Calculated properties

Bi3NbO7 (P-1, No. 2)
functional: r²SCAN
electron effective mass: 1.50 electron masses

SrMn2Sb2 (P-3m1, No. 164)
functional: r²SCAN+rVV10
electron effective mass: 0.78 electron masses

LaAuOTe (Cmme)
functional: r²SCAN
electron effective mass: 0.65 electron masses

K2PuO3 (C2/m, No. 12)
functional: r²SCAN
electron effective mass: 13.00 electron masses

RbCaYBr6 (P-31c)
functional: r²SCAN+rVV10
electron effective mass: 8.10 electron masses

Li2HgCdF6 (Cm, No. 8)
functional: r²SCAN
electron effective mass: 0.51 electron masses

C11H11Cl4N3OPd (P-1)
functional: r²SCAN+rVV10
electron effective mass: 5.10 electron masses

ScPaBr6 (C2/m, No. 12)
functional: r²SCAN+rVV10
electron effective mass: 1.10 electron masses

Cs2FeGaS4 (C2, No. 5)
functional: r²SCAN+rVV10
electron effective mass: 32.00 electron masses

Mg5CdS6 (C2/m, No. 12)
functional: r²SCAN
electron effective mass: 0.38 electron masses

Lu3AuO6 (P-1, No. 2)
functional: r²SCAN
electron effective mass: 2.00 electron masses

LiTlReBr6 (P-31c, No. 163)
functional: r²SCAN+rVV10
electron effective mass: 5.20 electron masses